Calculated properties

1. β-Si3N4(0001) with mixed NH2 (6.0 per nm²) and NH (6.0 per nm²) termination, reaction N-Hf(NH2)(NMe2)2* + NH3 → N-Hf(NH2)2(NMe2)* + HNMe2 (co-reactant's ligand exchange; following N-H* + Hf(NMe2)4 → N-Hf(NMe2)3* + HNMe2 and then N-Hf(NMe2)3* + NH3 → N-Hf(NH2)(NMe2)2* + HNMe2; the grafted Hf is bonded to one NH and one NH2 of the surface), periodic surface cell, 1.50 nm²: transition-state theory on rev-vdW-DF2//r2SCAN+rVV10 (remark: r2SCAN+rVV10 missed its lab check on barriers; the products lie above the transition state) log10(k/s⁻¹) from the adsorbed state at 300 °C 7.7, log10(k/s⁻¹) from the adsorbed state at 400 °C 8.5
2. reaction Ru(MeCp)* → Ru* + (MeCp)* on Ru(0001): RPBE//rev-vdW-DF2 (remark: this method puts whole depositions too far uphill) reaction energy E_rxn, non-interacting separate adsorbates 0.73 eV
3. InGaZnO4 with an amorphous structure, Zn atom (neighbours O at 2.00, 2.02, 2.03 and 2.44 Å; H at 1.59 Å; nearest metal Zn at 2.85 Å; 1.59 Å from the defect) at interstitial H (charge -1; as H on metal; nearest metals Zn at 1.6 Å, In at 2.1 Å, Zn at 2.8 Å, In at 3.0 Å and Ga at 3.3 Å): DFT-r2SCAN (remark: not checked against measurements; a learned potential made the glass; usually not the lowest form at this charge; without the cell's charged background, about 0.2 eV higher per unit of positive charge; with the core hole its sign may differ) Zn 1s BE shift (initial state only) vs. mean Zn BE of the defect-free film 0.42 eV, initial-state Zn 1s core-level binding energy shift relative to the same atom in the defect-free structure 0.63 eV
4. monoclinic (P21/c) HfO2 with Zr on 25% of the cation sites, with the dopants filling adjacent cation planes in turn, normal to the polar phase's b axis, stress-free, Hf24Zr8O64 cell: r2SCAN+rVV10 (remark: not checked against measurements) energy difference from the polar Pca2_1 phase, E − E(Pca2_1) -41.3 meV per formula unit
5. gaseous GeMe(OMe)2, name: dimethoxo(methyl)germanium: ωB97M-V//ωB97X-D3(BJ) Ge-centred 4p character of the orbital holding the additional electron in the structurally relaxed anion 42 %, Ge-centred 4s character of the orbital holding the additional electron in the structurally relaxed anion 22 %, C-centred 2p character of the orbital holding the additional electron in the structurally relaxed anion 14 %, O-centred 2p character of the orbital holding the additional electron in the structurally relaxed anion 12 %, H-centred 1s character of the orbital holding the additional electron in the structurally relaxed anion 4 %, RMS radius of the excess-electron orbital in the relaxed anion 1.9 angstrom
6. bixbyite In2O3 in Ia-3, interstitial Ti, with the pure elements as reservoirs: r2SCAN with HSE06 band edges (remark: a lower state may be missing; an unsure finite-size correction; not checked against measurements) energy of defect formation with the Fermi level at the gap centre -5.08 eV, equilibrium charge state for a mid-gap Fermi level 4 e
7. F at the Σ5 symmetric tilt grain boundary on the (310) plane with [001] tilt axis in fcc Ir, solute concentration at the boundary of 1 atom/0.94 nm²: DFT-r2SCAN (remark: only its sign was checked against measurements; a lower, rearranged form isn't counted) Δ(2γ_int) per solute atom in the Rice-Wang model, solute in the as-cleaved position (negative = embrittling) -2.34 eV, change in work of separation per area, solute retained at the site exposed by cleavage -0.40 J/m^2
8. argutite (germanium(IV) oxide), V_Ge defect, charge -2, spin 1, about Ci symmetry, nucleus: Ge with 6 O at 1.85 to 1.90 Å, 1.9 Å from the atom with the most spin, mean of 2 alike: PBEsol on HSE06 geometries (remark: the isotropic part lacks core polarization) isotropic ⁷³Ge hyperfine constant 5.60 MHz, ⁷³Ge anisotropic hf coupling A_aniso (A∥ = A_iso + 2A_aniso) -0.08 MHz
9. an O vacancy near the interface of amorphous HfO2 on amorphous Al2O3, 5.1 Å into the amorphous Al2O3 from interface 2, at a site bonded to 3 Al: DFT-HSE06 (remark: one site in one model; this method missed its lab check) 27Al isotropic hyperfine interaction at the main spin-bearing atom, charge state +1 627.4 MHz
10. alpha-cristobalite SiO2 (101) surface, single silanol coverage 4.9 /nm², reaction O-MoCl2(OH)2* + H2O → O-MoCl(OH)3* + HCl (co-reactant's ligand exchange; following O-H* + MoCl5 → O-MoCl4* + HCl and then O-MoCl4* + H2O → O-MoCl3(OH)* + HCl and then O-MoCl3(OH)* + H2O → O-MoCl2(OH)2* + HCl; the grafted Mo is bonded to one O of the surface), periodic surface cell, 1.63 nm²: transition-state theory on ωB97M-V//r2SCAN+rVV10 (remark: r2SCAN+rVV10 missed its lab check on barriers; a lower path may exist; other bonds change too; the products lie above the transition state) log10(k/s⁻¹) from the adsorbed state at 300 °C 5.7, log10(k/s⁻¹) from the adsorbed state at 400 °C 6.7
11. stack of monoclinic ZrO2(010) between TiN(001) electrodes, interface-2: DFT-r2SCAN (remark: one small model of the interface) metal gate/oxide interface bond density for N-Zr bonds 5.5 per nm², mean electrode-to-oxide N-Zr bond length 2.39 angstrom, metal gate/oxide interface bond density for Ti-O bonds 10.1 per nm², mean electrode-to-oxide Ti-O bond length 2.11 angstrom
12. the gas-phase ion-pair formation e⁻ + CoCl(OH) → Co(OH)⁺ + Cl⁻ + e⁻: ωB97M-V//ωB97X-D3(BJ) (remark: not checked against measurements) Eth (thermochemical, 0 K) 8.90 eV
13. polar orthorhombic (Pca21) ZrO2 with Gd on 6.25% of the cation sites, Ga on 6.25% of the cation sites and compensating vacancies on 3.12% of the O sites, stress-free, one quasi-random Zr28Gd2Ga2O62 cell: DFT-r2SCAN (remark: not checked against measurements) average high-frequency dielectric constant ε∞ 4.86
14. free-standing TiO2 in the rutile structure (P42/mnm, (101) slab, thickness = 6 cation layers), bare surfaces: one-shot HSE06 on r2SCAN+rVV10 orbitals and geometries (remark: this method missed its lab check; the k-mesh can miss a band edge) ionization energy from the bulk VBM averaged over both surfaces 7.58 eV
15. cubic magnesium monoxide in Fm-3m, cubic, lattice Mg atom given an initial recoil energy, single 56.3 eV recoil event, 6 O nearest neighbours, 184-atom supercell at 0 K, initial velocity ~3° from [211] and 37° from the vector to one of those neighbours, aimed to miss the O atom 3.5 Å ahead by 1.1 Å: r2SCAN molecular dynamics distance of the primary knock-on atom (PKA) from its initial position at 33.93 fs 3.48 angstrom, distance of the primary knock-on atom (PKA) from its initial position at 51.24 fs 3.42 angstrom, distance of the primary knock-on atom (PKA) from its initial position at 76.84 fs 3.32 angstrom, distance of the primary knock-on atom (PKA) from its initial position at 116.6 fs 3.59 angstrom, distance of the primary knock-on atom (PKA) from its initial position at 171.35 fs 3.53 angstrom, distance of the primary knock-on atom (PKA) from its initial position at 257.59 fs 3.22 angstrom
16. hydroxylated monoclinic ZrO2(-111) facet bearing 4.5 bridging OH groups per square nanometer, MoCl5 adsorbed on a full inhibitor layer of butanethiol (bound by BuSH + OH* → C4H9S* + H2O; 3.0 per nm²), simulation cell cross-section 1.33 nm²: transition-state theory on r2SCAN+rVV10 (remark: not checked against measurements; with estimated vibrations) Arrhenius activation energy of molecular desorption at 400 °C 2.22 eV, log₁₀ of the Arrhenius prefactor for desorption of the intact molecule, in s⁻¹, at 400 °C 17.8, log10 of the first-order rate constant for molecular desorption in s⁻¹ at 250 °C -3.7, log10 of the first-order rate constant for molecular desorption in s⁻¹ at 400 °C 1.1, log10 of the first-order rate constant for molecular desorption in s⁻¹ at 550 °C 4.1